Calculated properties

| crystal | space group | system | functional | remark | result | experiment |
|---|---|---|---|---|---|---|
| GdCrO4 zircon | - | - | r2SCAN+U | - | theoretical density 5.56 g/cc; decomposition energy ΔE_d (compound minus competing phases) -6 meV atom⁻¹ | - |
| Rb3Ta(O2)4 | I-42m | (101) surface | r2SCAN | - | surface energy γ 0.33 J m-2 | - |
| AgZn2AlTe4 | I-42m | - | HSE06+D3 | - | E_f -0.45 eV/atom | - |
| AlGeP(100) | Imm2 | - | r2SCAN+rVV10 | - | surface energy γ 1.14 J m-2 | - |
| Bi3AsTe3 | P21/m | - | HSE06+D3 | - | calculated E_g^dir 0.38 eV; calculated band-gap energy (incl. SOC) 0.00 eV; theoretical density 8.30 g/cc; decomposition energy ΔE_d (compound minus competing phases) 88 meV atom⁻¹ | - |
| TeSe3O | P1 | - | HSE06 | - | calculated E_g^dir 2.11 eV | - |
| Zr4Ru2In5 | P2/m | - | r2SCAN | - | total magnetic moment per atom 0.00 μB/atom | - |
| wittichenite-type Cu3SbS3 | - | - | r2SCAN | - | theoretical density 5.06 g/cc; decomposition energy ΔE_d (compound minus competing phases) 39 meV atom⁻¹; atomization energy per atom 3.57 eV/atom | Cu3SbS3 (skinnerite, monoclinic, P21/c): density 5.07 g/cm³ (single crystal) |
| Sc3GeN2 | P63/mmc | - | revTPSS | - | total magnetic moment per atom 0.00 μB/atom | - |
| FePt15Se16 | Fmm2 | - | r2SCAN | - | incompressibility 104 GPa | - |
| LiSbSe2 | I41/amd | - | r2SCAN+rVV10 | - | theoretical density 5.23 g/cc; decomposition energy ΔE_d (compound minus competing phases) 0 meV atom⁻¹; atomization energy per atom 3.16 eV/atom; DOS at E_F 0.03 per eV per atom | - |
| CaPd2Cu3(30-31) | P6/mmm | - | r2SCAN | - | vacuum work function 3.86 eV | - |
| walstromite (BaCa2Si3O9) | - | neutral Vac_Ca defect | r2SCAN | - | net magnetic moment of the vacancy supercell relative to the pristine supercell 2 μB | - |
| Sc4SeS3 | Cmmm | - | LDA | - | total magnetic moment per atom 0.00 μB/atom | - |
| AgMg2GaTe4(110) | I-42m | - | HSE06, as a correction to r2SCAN+rVV10 | - | HSE06 depth of the valence band maximum below the vacuum level 5.92 eV; EA (HSE06, most stable surface) 3.58 eV | - |
| Rb3GdBr6 | C2/c | - | r2SCAN | the magnetic order is undecided | total magnetic moment per atom 0.70 μB/atom | - |
| La11In8Ga12HfO48 | F222 | - | r2SCANh | - | E_f -2.70 eV/atom | - |
| Sc3PtGe3(001) | C2/m | - | r2SCAN | - | vacuum work function 4.42 eV | - |
| AgMgF3 | R-3c | - | r2SCAN+rVV10 | - | theoretical density 5.38 g/cc; decomposition energy ΔE_d (compound minus competing phases) -12 meV atom⁻¹; atomization energy per atom 4.33 eV/atom | - |
| Pd2Se(111) | Pnma | - | RPBE | - | DFT (RPBE) adsorption energy for O* 2.087 eV; energy of adsorption of OOH (GGA-RPBE) 4.17 eV; energy of adsorption of O minus that of OOH using the Hammer–Hansen–Nørskov revised PBE (RPBE) functional -2.08 eV | - |
| Cu6GaO8 | Fm-3m | - | r2SCAN | - | E_f -0.90 eV/atom | - |
| orthorhombic KMgCl3 | - | - | r2SCAN+rVV10 | - | theoretical density 2.39 g/cc; decomposition energy ΔE_d (compound minus competing phases) 10 meV atom⁻¹; atomization energy per atom 3.62 eV/atom | density 2.34 g/cm³ (orthorhombic perovskite, single crystal, direct density measurement) |
| Hf2Mn3Ir(11-23) | R-3m | - | r2SCAN | - | surface energy γ 2.17 J m-2 | - |
| Ca2NbO4Cl | Pbcm | - | r2SCAN | - | average volume per atom 16.6 Å3/atom | - |